DFT results

[DD-RSH-CAM] NaSe2 (I-42d), S_Se (4-fold site), 1 in 32: theoretical widest gap in the density of states around E_F = 2.541 eV, theoretical energy gap between occupied and unoccupied states = 2.541 eV
[HSE06 hybrid DFT] AlO6Y3 (R-3), Y_i^{×}, 40-atom cell: theoretical widest gap in the density of states around E_F = 4.192 eV, theoretical energy gap between occupied and unoccupied states = 1.002 eV, total spin moment m_s of the cell = 1 Bohr magnetons, highest spin magnetic moment among all atomic sites = 0.077 Bohr magnetons